DFT results

[HSE12] Ti2MoGe6 (C222, #21), (001) face, film thickness 6.7 Å: work function = 4.13 eV
[SOGGA] LaPdNiGe2 (P4/nmm, #129), (100) face, film thickness 4.2 Å: work function = 3.95 eV
[PBEsol+DMFT] Mo2VReTe8 (Imm2), neutral Te vacancy (site 3 of 4), 24-atom cell: largest long-lived d-shell local moment in the paramagnetic state = 0.190 μB, instantaneous d-shell moment (maximum over sites) = 1.911 μB
[r2SCAN meta-GGA] Cd3AsCl2Br (Pm, #6), Te(Cl) center (2-fold site), 1/8 substitution: total spin moment ms of the cell = 1 μB, max. atomic spin moment ms = 0.567 μB
[r2SCAN meta-GGA] Rb2KAs (P63/mmc, #194), F(i)⁰ center, calculated in a cell of 32 atoms: maximum host-atom displacement = 0.461 Å
[vdW-DF-cx] ZrTaC2 (P4/nmm, #129), (100) face, film thickness 9.6 Å (remark: doubtful: it includes the strain energy of another functional's geometry): γ_surf = 3.68 J m⁻²
[HSE06 hybrid DFT] ordered Sn0.125Ge0.875 (C2/m, #12), In(Sn) center, 1/4 substitution: electronic density of states near the Fermi level (within about 0.4 eV) = 0.122 states/eV per atom
[HSE06 hybrid DFT] Sc4TiN5 (I4/mmm, #139), (110) face, film thickness 6.6 Å: electronic density of states near the Fermi level (within about 0.2 eV) = 0.122 states/eV per atom
[DFT-LDA] LiP (lithium monophosphide) (P21/c, #14), (010) face, film thickness 4.9 Å: theoretical Eg^dir = 0.230 eV
[r²SCAN+SOC] Ba4Rh2AuZn (P-6m2, #187), Vac(Zn)⁰ center, 32-atom supercell, referenced to the pure elements: defect formation energy = 0.95 eV
[DFT-LDA] RhAu2Zn3 (P4/mmm, #123), (110) face, film thickness 8.6 Å: work function = 4.98 eV
[BEEF-vdW] RhCo3Al4 (P4/mmm, #123), Ni(Rh) center, 1/4 substitution: electronic density of states near the Fermi level (within about 0.4 eV) = 0.467 states/eV per atom, spin polarisation near the Fermi level = 14.59 %, total spin moment ms of the cell = 1.955 μB, max. atomic spin moment ms = 0.392 μB